{"compound": "wurtzite GaN", "space_group": "P6₃mc", "system": "B_Ga–Mn_Ga center, charge +2, spin 1, about Cs symmetry, nucleus: Ga with 4 N at 1.93 to 2.03 Å, 3.19 Å from the atom with the most spin, mean of 2 alike", "method": "PBEsol on HSE06 geometries", "⁶⁹Ga nuclear quadrupole coupling eQV_zz/h [MHz]": 20.8, "Voronoi atomic spin population ρ [electrons]": 0.010}
{"compound": "hydroxylated monoclinic HfO2(-111), with 2.3 terminal OH and 2.3 bridging OH per nm²", "system": "band of the bend of CH bonded to two C and Hf (the 5th highest in wavenumber of 6 such; 4 modes per cell) at the reacting site after the step O-H* + HfCp2Cl2 → O-Hf(C5H5)2Cl* + HCl, 1.3 nm² cell", "method": "r2SCAN+rVV10", "remark": "such values missed their lab check in r2SCAN+rVV10; the product may have lower forms", "harmonic vibrational frequency of the band's lowest mode [1/cm]": 909, "position of the band's highest-lying mode in the harmonic approximation [1/cm]": 945}
{"compound": "bare CoSi2(111), ending in a Si-Co-Si trilayer", "system": "ordered monolayer of the phosphonic acid C8H19O3P (R-PO(OH)2 → RPO3H* + ½ H2, R = octyl), 3.28 molecules per nm², 2 per cell", "method": "rev-vdW-DF2", "remark": "not checked against measurements", "WF of the uncoated surface [eV]": 5.32}
{"compound": "HfB₂", "space_group": "P6/mmm", "system": "Rhᵢ", "method": "r2SCAN meta-GGA", "remark": "not checked against measurements; may not be converged with the cell's size; it pushes an atom of B off its site", "dissolution energy of Rh, referenced to bulk Rh [eV]": 8.17}
{"compound": "V_As near the HfO₂/GaAs(110) interface", "system": "7.1 Å into the GaAs from interface 1, the upper (110) face of GaAs against HfO2, at a site bonded to 4 Ga", "method": "HSE06 hybrid DFT", "remark": "one site in one model; a metastable level; this method missed its lab check; includes rebonding", "defect transition level above the valence band of GaAs for charge +1 → 0, without lattice relaxation after the transition [eV]": 1.18, "lattice relaxation energy following the vertical +1 → 0 transition [eV]": 0.44, "defect transition level above the valence band of GaAs for charge 0 → +1, without lattice relaxation after the transition [eV]": 0.31, "lattice relaxation energy following the vertical 0 → +1 transition [eV]": 0.43, "1D configuration coordinate offset ΔQ, charge states +1/0 [amu^½ Å]": 5.6}
{"compound": "hexagonal La2O3", "space_group": "P-3m1", "system": "Si on La's site next to a vacancy of La, charge -1, spin 1/2, about C1 symmetry, nucleus: La with 7 O at 2.26 to 2.93 Å, 2.51 Å from the atom with the most spin", "method": "HSE06 hybrid DFT", "remark": "this charge is never the stable one; the isotropic part lacks core polarization", "smallest-magnitude principal value of the HFC tensor A(¹³⁹La) [MHz]": -11.6, "principal ¹³⁹La hyperfine coupling of second-largest magnitude [MHz]": -16.3, "principal ¹³⁹La hyperfine coupling of largest magnitude [MHz]": -19.9}
{"compound": "polar orthorhombic (Pca21) HfO₂ with Si on 6.25% of the cation sites and Sn on 6.25% of the cation sites", "system": "stress-free, one quasi-random Hf28Si2Sn2O64 cell, uniform polarization reversal through the tetragonal structure", "method": "r2SCAN+rVV10", "remark": "not checked against measurements; the polar phase is strongly distorted; the path passes a structure below both polar states; the tetragonal structure is distorted", "ferroelectric switching barrier [meV per formula unit]": 20.6}
{"compound": "reaction Ru(dmbd)(CO)3* → Ru(CO)3* + dmbd* on Al-terminated RuAl(100) precovered with 14.9 Al per nm²", "system": "1.61 nm² cell, dmbd: 2,3-dimethylbutadiene", "method": "optB88-vdW//rev-vdW-DF2", "remark": "the same calculation in rev-vdW-DF2 missed its lab check on clean surfaces' barriers; the barrier may be far too high, as the path may not begin at the reactant's lowest pose; the layer is metastable; only an estimate, as no saddle converged; the clean surface's value is doubtful; further bonds break past the saddle; it binds differently on the clean surface", "ΔΔE_TS (covered − clean, each vs. gas phase) [eV]": 0.11}
{"compound": "Mo(cyclo-CCHCHCHCHCH)* → Mo* + cyclo-CCHCHCHCHCH* on Mo(110)", "method": "harmonic transition-state theory on optB88-vdW//rev-vdW-DF2", "remark": "the same calculation in rev-vdW-DF2 missed its lab check on barriers; an adsorbate's ring lies on the surface, and has nearly left its metal", "log10 of the rate constant of the forward reaction in s⁻¹ at 200 °C": 7.5, "log10 of the rate constant of the forward reaction in s⁻¹ at 300 °C": 8.4, "log10 of the rate constant of the forward reaction in s⁻¹ at 400 °C": 9.1}
{"compound": "amorphous SiO2 with 4.1 OH per nm²", "system": "gain peak (mostly the O-H stretch of OH bonded to Hf) in the infrared difference spectrum (after less before, reacting groups only, field normal to the surface, 20 cm-1 line width) of the step (O)2HfCl2* + H2O → (O)2HfCl(OH)* + HCl (earlier: HfCl4 binds at O-H and loses Cl as HCl, then the grafted group loses Cl as HCl to another O-H), 1.5 nm² cell", "method": "r2SCAN+rVV10", "remark": "not checked against measurements; one small patch, and a learned potential made the glass; the product may have lower forms", "IR intensity gained per cell (single-line equivalent at equal height) [km/mol]": 74}
{"compound": "AlN(10-10) fully covered with Al-NH₂ and N-H groups (one NH₂ per top Al, one H per top N)", "system": "surface N atom (bonded to 2 H and Al, and to Zr of the adsorbate; 0.1 Å above the adsorbate-free surface's top heavy atom; one of 2 alike) beside intact adsorbed ZrCl4, coverage 1.08 per nm²", "method": "HSE06 ΔSCF on r2SCAN+rVV10 geometries", "remark": "its lab check passed, but had no case like this", "N 1s BE (vs. E_vac of the adsorbate-free surface, one-point calibration to experiment) [eV]": 402.67, "N 1s binding energy shift relative to the substrate peak [eV]": 1.73}
{"compound": "amorphous In-Zn-O with In:Zn = 2:1", "system": "O atom (neighbours In at 2.12 Å (which has 5 O), In at 2.16 Å (6 O), In at 2.18 Å (5 O), In at 2.24 Å (5 O)), defect-free, quenched sample 2, 1 eV broadening, energy scale calibrated to ZnO's measured peak", "method": "r2SCAN with half a core hole", "remark": "such values missed their lab check; a learned potential made the glass", "photon energy at which the O K-edge absorption cross section first reaches 0.25 Mb [eV]": 531.69, "centre of gravity of the oxygen K-edge X-ray absorption spectrum over 528–548 eV [eV]": 538.39, "energy of the 1st of 3 peaks in the oxygen K-edge X-ray absorption spectrum [eV]": 533.7, "O K-edge NEXAFS peak energy (2nd peak out of 3) [eV]": 539.1, "photon energy at the 3rd of 3 O K-edge absorption maxima [eV]": 541.5}
{"compound": "Al(Me-amd)Cl2 adsorbed on Al-terminated NiAl(100)", "system": "Me-amd: N,N'-dimethylacetamidinate", "method": "rev-vdW-DF2", "ΔE_ZPE,ads [eV]": 0.01, "adsorbate net charge from Bader charge analysis [e]": -2.86, "ΔΦ (after minus before adsorption) at one adsorbate per 1.0 nm² [eV]": 0.12, "ω_max of the adsorbate (harmonic) [1/cm]": 3036}
{"compound": "zinc blende InP", "system": "Ge_P, charge 0, spin 1/2, about C1 symmetry, nucleus: In with 3 P at 2.56 to 2.58 Å and 1 Ge at 2.58 Å, 2.58 Å from the atom with the most spin", "method": "PBEsol on HSE06 geometries", "remark": "sensitive to the k-mesh; the isotropic part lacks core polarization", "¹¹⁵In isotropic hyperfine constant [MHz]": -42.0, "¹¹⁵In dipolar hyperfine coupling T (A∥ = A_iso + 2T) [MHz]": 2.68}
{"compound": "F-covered Si(100)-p(2×1) with all dimers doubly occupied (one F per dimer Si)", "system": "Zr atom (bonded to 3 N and 5 C, and to F of the surface) of intact adsorbed ZrCp(NMe2)3, coverage 0.85 per nm²", "method": "r2SCAN ΔSCF on r2SCAN+rVV10 geometries", "remark": "its lab check passed, but had no case like this; its calibration, in a metal, may not carry over; at best metastable, as a reacted form is lower; less sure for a transition metal in a compound", "Zr 3d5/2 BE (vs. E_vac of the adsorbate-free surface, one-point calibration to experiment) [eV]": 186.79}
{"compound": "bare a-Al₂O₃", "system": "N atom (bonded to 2 C, and to Al of the surface) of intact adsorbed pyridine, coverage 0.90 per nm²", "method": "r2SCAN ΔSCF on r2SCAN+rVV10 geometries", "remark": "not checked against measurements; one small patch, and a learned potential made the glass; a bond of the surface opens; less sure, as electrons probably drifted into a level that the hole pulls down", "N 1s BE shift from N bonded to 2 C in gaseous pyridine [eV]": 2.17, "final-state (screening) part of the N 1s shift (relative to N bonded to 2 C in gaseous pyridine) [eV]": -1.19}
{"compound": "amorphous In-Ga-O with In:Ga = 1:2", "system": "O atom (bonded to 1 In and 2 Ga at 1.84 to 2.32 Å), defect-free, quenched sample 3", "method": "LAK on r2SCAN geometries", "remark": "such values missed their lab check; a learned potential made the glass", "C_Q (e²qQ/h) of ¹⁷O [MHz]": 4.64}
{"compound": "clean (111) surface of bixbyite Y₂O₃", "system": "reaction YCl3(THF)* + 3 H* (on O) → Y vacancy holding 3 H + YCl3(THF)(g) at a top Y atom (originally bonded to 5 O), 1.94 nm² cell", "method": "HSE06-D3(BJ)//r2SCAN+rVV10", "remark": "not checked against measurements; a state may be metastable", "desorption energy of the volatile etch product [eV]": 6.75}
{"compound": "oxygen vacancy near the SiO₂/Si(110) interface", "system": "5.0 Å into the amorphous SiO2 from interface 1, total charge 0, reaction: Si-Si + H2 → Si-H + H-Si", "method": "HSE06 hybrid DFT", "remark": "one path at one site in one model; not checked against measurements", "Ea,fwd [eV]": 2.05, "activation energy for the reverse reaction, Ea,r [eV]": 2.62, "reaction energy, ΔE [eV]": -0.58}
{"compound": "aqueous reaction between the OH⁻ anion and Si(OH)₃-F that breaks the Si–F bond", "system": "1 further explicit water, etchant at 1 mol/L, associative path", "method": "LC-ωPBE-D3(BJ)/SMD//B3LYP-D4", "remark": "this method missed its lab check; the change with temperature is unreliable; with so few waters the barrier may be far off", "log10 of the Eyring rate constant per bond (s⁻¹) at 80 °C and 1 M etchant": 5.7}
{"compound": "Si2N2O", "space_group": "Cmc21", "system": "Cr on Si's site, net spin 2 μB at charge 0 and 3 μB at charge -1", "method": "r2SCAN + one-dimensional multiphonon theory with HSE06 coupling", "remark": "from an extrapolated curve; such values missed their lab check badly, and real capture can be far faster", "direct multiphonon electron capture cross-section at 300 K, charge state 0 [cm²]": 1.7e-19}
{"compound": "gaseous AlMe(O2CH)", "system": "name: (formato)(methyl)aluminium", "method": "binary-encounter-Bethe (BEB) theory on G0W0 levels//ωB97X-D3(BJ)", "remark": "not checked against measurements", "total electron ionization cross section at 50 eV [Å²]": 10.5, "total electron ionization cross section at 70 eV [Å²]": 11.2, "total electron ionization cross section at 100 eV [Å²]": 10.9, "total electron ionization cross section at 200 eV [Å²]": 8.80, "total electron ionization cross section at 500 eV [Å²]": 5.24, "total electron ionization cross section at 1000 eV [Å²]": 3.19}
{"compound": "gaseous LaH(NMe2)2", "system": "name: bis(dimethylamido)hydridolanthanum", "method": "binary-encounter-Bethe (BEB) theory on Hartree-Fock orbitals with an ωB97M-V threshold", "remark": "not checked against measurements", "total electron ionization cross section at 50 eV [Å²]": 21.0, "total electron ionization cross section at 70 eV [Å²]": 22.0, "total electron ionization cross section at 100 eV [Å²]": 21.3, "total electron ionization cross section at 200 eV [Å²]": 16.7, "total electron ionization cross section at 500 eV [Å²]": 9.72, "total electron ionization cross section at 1000 eV [Å²]": 5.87}
{"compound": "reaction IrCl₃(g) + SiH₂Cl₂(g) → Ir(SiHCl₂)Cl₂(g) + HCl(g)", "method": "PBE0-D3(BJ)//ωB97X-D3(BJ)", "remark": "not checked against measurements; strong spin-orbit coupling is left out", "H(products) − H(reactants) at 298 K [kJ mol⁻¹]": -94.9}
{"compound": "reaction Rh(EtCp)(chd)* → Rh(cyclo[C(CHCH3)CHCHCHCH])(chd)* + H* on Rh(211) precovered with 1.1 (EtCp) per nm²", "system": "1.78 nm² cell, chd: 1,3-cyclohexadiene", "method": "harmonic transition-state theory on r2SCAN+rVV10//rev-vdW-DF2", "remark": "the same calculation in rev-vdW-DF2 missed its lab check on clean surfaces' barriers; DFT didn't follow the whole path; the slab's lower magnetic state isn't used; may be too fast, as any rise to the separated fragments isn't counted", "log10 of the reactive uptake coefficient at 300 °C, excluding site blocking by the layer": 0.0}
{"compound": "a free-standing (110) film of 6 cation layers cut from rutile (P42/mnm) SnO2", "system": "2×1 cell, bare, doped with 2 N for O and 1 O vacancy per 43 Å² cell, dopants in the outermost cation layer", "method": "r2SCAN+rVV10", "remark": "not checked against measurements", "solution energy with NH₃ consumed and H₂O released [eV per N]": 1.820, "change in vacuum-level offset upon doping (face nearer the dopants minus far face) [eV]": -0.50}
{"compound": "MoOI₃ adsorbed on the (110) facet of Mo₅Si₃ with Si as the terminating layer", "method": "RPBE//rev-vdW-DF2", "remark": "the same calculation in rev-vdW-DF2 missed its lab check", "Ead (negative = bound) [eV]": -2.10, "formation energy (reference phases: Mo(s), HI(g), H₂O(g), H₂(g)) [eV]": -3.06}
{"compound": "Sb₂Te₃", "system": "knocked-on tellurium atom, tetradymite structure, bonded to 3 Sb, 140-atom cell at 0 K, at r2SCAN+rVV10's lattice, kicked about 3° off [000-1], 121° from pointing at a bonded neighbour, on a line that passes 2.2 Å from the Sb atom 4.8 Å ahead, one trajectory after a recoil of 10.9 eV", "method": "PBEsol on r2SCAN geometries", "remark": "not checked against measurements", "total formation energy of the relaxed residual defects [eV]": 2.39}
{"compound": "β-Si3N4(0001) with 6.0 NH2 and 6.0 NH per nm²", "system": "reaction N-H* + N-Ti(OiPr)3* → (N)2Ti(OiPr)2* + iPrOH (later ligand exchange; following N-H* + Ti(OiPr)4 → N-Ti(OiPr)3* + iPrOH; the grafted Ti is bonded to one NH of the surface), 1.50 nm² cell", "method": "rev-vdW-DF2//r2SCAN+rVV10", "remark": "not checked against measurements", "reaction energy to the separated products, at the best site found [eV]": 1.22}
{"compound": "Ni₃Si", "space_group": "Pm-3m", "system": "silver diffusion via vacancies, on Ni's site, paired with a vacancy of Ni", "method": "PBEsol on r2SCAN geometries", "remark": "not checked against measurements", "Eb(solute–vacancy), with Eb > 0 for attraction [eV]": 0.34}
{"compound": "reactant-side complex (gas-phase protolysis, Ti(CH₃)Cl₃ + HCOOH → Ti(HCOO)Cl₃ + CH₄)", "system": "singlet", "method": "ωB97X-D3(BJ)", "H–C distance (bond formed in the reaction) [Å]": 4.39, "H-C MBO (bond formed on reaction)": 0.00}
{"compound": "the Mo adatom on Si-terminated C11b MoSi2(101)", "system": "ideal cut, lowest-energy termination", "method": "DFT (PBEsol)", "remark": "the same calculation in r2SCAN missed its lab check on pure metals' adatoms; a lower path may exist; this ideal face wouldn't be stable in equilibrium; may not be converged with the cell's size", "total activation energy of diffusion (E_form + E_mig), direction perpendicular to [010], stoichiometric crystal at 300 °C [eV]": 3.73}